Simulation summary

intermetallic CaMg2Rh (Cmcm), neutral Mg vacancy (VMg), 32 atoms per supercell, pure elements as reference
functional: DFT-PBEsol
remark: doubtful
ΔEf: 1.79 eV

Zr3C2Sn (P63/mmc), neutral Zr vacancy (6-fold site), 36-atom cell, from the pure elements
functional: DFT-PBEsol
ΔEf: 7.68 eV

intermetallic Mg5Zn2In (Fmmm), neutral Zn on the In site (ZnIn), 32 atoms per supercell, pure elements as reference
functional: DFT (r2SCAN)
ΔEf: 0.18 eV

intermetallic Ti4Nb3Pd (Pmmm), neutral Nb vacancy (VNb) (8-fold site), 32 atoms per supercell, pure elements as reference
functional: vdW-DF2
remark: doubtful: it includes the strain energy of another functional's geometry
ΔEf: 1.01 eV

Zr2PdSb3 (zirconium palladium antimonide) (P-4m2), neutral Pd vacancy (VPd), 24 atoms per supercell, pure elements as reference
functional: r²SCAN-L
remark: doubtful: it includes the strain energy of another functional's geometry
ΔEf: 0.97 eV

HfZr2Ti2N5 (hafnium zirconium titanium nitride) (Immm), neutral Ti on the Zr site (TiZr), 50 atoms per supercell, pure elements as reference
functional: DFT-PBEsol
ΔEf: 0.10 eV

Ca2Pd3AuGa4 (P-4m2), neutral Pd vacancy (4-fold site), 30-atom cell, from the pure elements
functional: MS-B86bl
remark: doubtful: it includes the strain energy of another functional's geometry
ΔEf: 1.43 eV

intermetallic Mo2CrIr5 (Amm2), neutral Cr vacancy (VCr), 32 atoms per supercell, pure elements as reference
functional: MACE-MPA-0 (machine-learned potential)
ΔEf: 2.38 eV

intermetallic NbWMo2 (P4/mmm), neutral Nb vacancy (VNb), 32 atoms per supercell, pure elements as reference
functional: DFT-PBEsol
ΔEf: 4.57 eV

Zr4IrGa (I422), neutral Ir vacancy, 24-atom cell, from the pure elements
functional: DFT (r2SCAN)
ΔEf: 2.80 eV

intermetallic CaLa5Au6 (C2/m), neutral Au vacancy (VAu) (next to 6 Au, 2 Ca and 6 La), 24 atoms per supercell, pure elements as reference
functional: PET-OMAD-S (machine-learned potential)
ΔEf: 1.73 eV

TiMo6CrN8 (P-1), neutral Mo vacancy (site 1 of 3), 32-atom cell, from the pure elements
functional: DFT (r2SCAN)
ΔEf: 0.94 eV

HfMoAs (hafnium molybdenum arsenide) (P31m), neutral Mo vacancy (VMo), 27 atoms per supercell, pure elements as reference
functional: r²SCAN+D3(BJ)
ΔEf: 1.11 eV

Sr3Ta2TiO9 (strontium tantalum titanium oxide) (P-3m1), neutral Sr vacancy (VSr) (site 2 of 2), 30 atoms per supercell, pure elements as reference
functional: SevenNet-l3i5 (machine-learned potential)
ΔEf: 2.00 eV

portlandite CaH2O2, neutral H vacancy (VH), 45 atoms per supercell, pure elements as reference
functional: r²SCAN+D3(BJ)
ΔEf: 3.04 eV

intermetallic Ta2CoAl3 (R-3m), neutral Al on the Ta site (AlTa), 24 atoms per supercell, pure elements as reference
functional: DFT-PBEsol
ΔEf: 0.95 eV

Au1 Cl1 O1 (R-3), neutral O vacancy (VO), 36 atoms per supercell, pure elements as reference
functional: GAM
remark: doubtful: it includes the strain energy of another functional's geometry
ΔEf: 0.84 eV

intermetallic Zr2Cu2Ga3 (P2_1/m), neutral Cu on the Ga site (CuGa) (3-fold site), 28 atoms per supercell, pure elements as reference
functional: PET-OMAD-S (machine-learned potential)
ΔEf: 1.10 eV

Ta3WTi2C6 (tantalum tungsten titanium carbide) (P-1), neutral Ti vacancy (VTi), 24 atoms per supercell, pure elements as reference
functional: hybrid DFT (HSE06)
remark: doubtful: it includes the strain energy of another functional's geometry
ΔEf: 6.17 eV

Sc3CoAg2 (Cmmm), neutral Sc vacancy (14-fold site), 36-atom cell, from the pure elements
functional: DFT-PBEsol
ΔEf: 1.35 eV

Al4 As2 P1 Sb1 (Amm2), neutral Al vacancy (VAl) (next to 2 As and 2 P), 32 atoms per supercell, pure elements as reference
functional: DFT-PBEsol
ΔEf: 3.86 eV

intermetallic Pd2AuZn3 (P4/mmm), neutral Au on the Pd site (AuPd), 24 atoms per supercell, pure elements as reference
functional: PET-OMAD-S (machine-learned potential)
ΔEf: 0.72 eV

Cd2Hg2SeTe3 (Pmm2), neutral Te vacancy (site 2 of 2), 32-atom cell, from the pure elements
functional: r²SCAN+D3(BJ)
ΔEf: 2.13 eV

TaTe5 (tantalum telluride) (Cmcm), neutral Te vacancy (VTe) (6-fold site), in the tantalum-rich limit, using a cell of 36 atoms
functional: PET-OMat-S (machine-learned potential)
remark: doubtful: it includes the strain energy of another functional's geometry
ΔEf: 0.18 eV